Simulation summary

compound; symmetry; case; functional; N(E) within ~0.2 eV of E_F [states/eV per atom]; strain-induced change in total energy [meV atom⁻¹]; average in-plane normal stress (+ tensile, − compressive) [GPa]
HfSc2PdCu2Zn3; Amm2; +1.5% biaxial strain in the (001) plane; r2SCAN; 0.718; 2.940; 1.820